With PET-MAD, on structures that it relaxed and DFT didn't, we obtain for the (02-21) surface of Co4Ge3Sb6Se3 (R-3) (remark: on (02−21), with the saddle 0.31 eV below the gas) a MLIP activation barrier Ea for H2 dissociation from the gas phase at MLIP-optimized geometries of 0.00 eV.

With PET-MAD, on structures that it relaxed and DFT didn't, we obtain for a (001) slab of NaTi2Ta4Bi2 (I4/mmm, no. 139) (remark: on (001), next to Na) a MLIP activation barrier Ea for H2 dissociation from the gas phase at MLIP-optimized geometries of 1.72 eV, an ETS for H2 dissociation (relaxed and evaluated with an ML potential) of 1.72 eV and a machine-learned force field (MLFF) energy of side-by-side H2 dissociation products at MLFF-optimized geometries of 0.60 eV.

With PET-MAD, on structures that it relaxed and DFT didn't, we obtain for a (001) slab of YbPtZnGa (Pnma, no. 62) (remark: on (001), nearest to Ga and Yb) a MLIP activation barrier Ea for H2 dissociation from the gas phase at MLIP-optimized geometries of 0.35 eV and an ETS for H2 dissociation (relaxed and evaluated with an ML potential) of 0.35 eV.

Calculations on a (0001) slab of Mo2AuN (R-3m, no. 166) with PET-MAD, on structures that it relaxed and DFT didn't (remark: on (0001), next to Au) yield a MLIP activation barrier Ea for H2 dissociation from the gas phase at MLIP-optimized geometries of 0.48 eV, an activation energy for H2* dissociation (ML potential energies and geometries) of 0.77 eV, an ETS for H2 dissociation (relaxed and evaluated with an ML potential) of 0.48 eV and a machine-learned force field (MLFF) energy of side-by-side H2 dissociation products at MLFF-optimized geometries of 0.06 eV.

Calculations on the (001) surface of YbRhGaGe (Pnma) with PET-MAD, on structures that it relaxed and DFT didn't (remark: on (001), nearest to Ga and Yb) yield a MLIP activation barrier Ea for H2 dissociation from the gas phase at MLIP-optimized geometries of 0.45 eV and an ETS for H2 dissociation (relaxed and evaluated with an ML potential) of 0.45 eV.

Calculations on a (010) slab of HfGaGe (Cmcm, no. 63) with PET-MAD, on structures that it relaxed and DFT didn't (remark: on (010), next to Hf) yield a MLIP activation barrier Ea for H2 dissociation from the gas phase at MLIP-optimized geometries of 0.38 eV, an activation energy for H2* dissociation (ML potential energies and geometries) of 0.65 eV and an ETS for H2 dissociation (relaxed and evaluated with an ML potential) of 0.38 eV.

With PET-MAD, on structures that it relaxed and DFT didn't, we obtain for a (0001) slab of Pd2PtCu4 (R-3m, no. 166) (remark: on (0001), with the saddle 0.01 eV below the gas) a MLIP activation barrier Ea for H2 dissociation from the gas phase at MLIP-optimized geometries of 0.00 eV.

Calculations on a (110) slab of Li2MgNiAs2 (I-42d, no. 122) with PET-MAD, on structures that it relaxed and DFT didn't (remark: on (110), next to Ni) yield a MLIP activation barrier Ea for H2 dissociation from the gas phase at MLIP-optimized geometries of 0.52 eV, an activation energy for H2* dissociation (ML potential energies and geometries) of 0.59 eV and an ETS for H2 dissociation (relaxed and evaluated with an ML potential) of 0.52 eV.

Calculations on the (010) surface of NiB (Cmcm) with PET-MAD, on structures that it relaxed and DFT didn't (remark: on (010), next to Ni) yield a MLIP activation barrier Ea for H2 dissociation from the gas phase at MLIP-optimized geometries of 0.52 eV, an activation energy for H2* dissociation (ML potential energies and geometries) of 0.62 eV and an ETS for H2 dissociation (relaxed and evaluated with an ML potential) of 0.52 eV.

Calculations on the (010) surface of Ni2Ge2Se3S (Fmm2) with PET-MAD, on structures that it relaxed and DFT didn't (remark: on (010), next to Ni) yield a MLIP activation barrier Ea for H2 dissociation from the gas phase at MLIP-optimized geometries of 0.57 eV, an ETS for H2 dissociation (relaxed and evaluated with an ML potential) of 0.57 eV and a machine-learned force field (MLFF) energy of side-by-side H2 dissociation products at MLFF-optimized geometries of 0.48 eV.

With PET-MAD, on structures that it relaxed and DFT didn't, we obtain for a (100) slab of stannic oxide (Pbcn, no. 60) (remark: on (100), nearest to O and Sn) a MLIP activation barrier Ea for H2 dissociation from the gas phase at MLIP-optimized geometries of 0.14 eV, an activation energy for H2* dissociation (ML potential energies and geometries) of 0.26 eV and an ETS for H2 dissociation (relaxed and evaluated with an ML potential) of 0.14 eV.

With PET-MAD, on structures that it relaxed and DFT didn't, we obtain for the (001) surface of Mn3Rh4PdAgIn3 (P21) (remark: on (001)) a MLIP activation barrier Ea for H2 dissociation from the gas phase at MLIP-optimized geometries of 0.00 eV.

Calculations on a (001) slab of Cu14Ni2Te15 (Pm, no. 6) with PET-MAD, on structures that it relaxed and DFT didn't (remark: on the first side of (001), nearest to Cu and Ni) yield a MLIP activation barrier Ea for H2 dissociation from the gas phase at MLIP-optimized geometries of 0.21 eV and an ETS for H2 dissociation (relaxed and evaluated with an ML potential) of 0.21 eV.

With PET-MAD, on structures that it relaxed and DFT didn't, we obtain for a (0001) slab of RuPt (R-3m, no. 166) (remark: on (0001), next to Pt) a MLIP activation barrier Ea for H2 dissociation from the gas phase at MLIP-optimized geometries of 0.03 eV, an ETS for H2 dissociation (relaxed and evaluated with an ML potential) of 0.03 eV and a machine-learned force field (MLFF) energy of side-by-side H2 dissociation products at MLFF-optimized geometries of -0.43 eV.

With PET-MAD, on structures that it relaxed and DFT didn't, we obtain for a (11-20) slab of Mg4NiTe4 (R3m, no. 160) (remark: on (11−20), with the saddle 0.23 eV below the gas) a MLIP activation barrier Ea for H2 dissociation from the gas phase at MLIP-optimized geometries of 0.00 eV.

With PET-MAD, on structures that it relaxed and DFT didn't, we obtain for the (001) surface of ScTiN2 (P4/nmm) (remark: on (001), next to N and Sc) a MLIP activation barrier Ea for H2 dissociation from the gas phase at MLIP-optimized geometries of 0.74 eV, an activation energy for H2* dissociation (ML potential energies and geometries) of 0.85 eV, an ETS for H2 dissociation (relaxed and evaluated with an ML potential) of 0.74 eV and a machine-learned force field (MLFF) energy of side-by-side H2 dissociation products at MLFF-optimized geometries of 0.73 eV.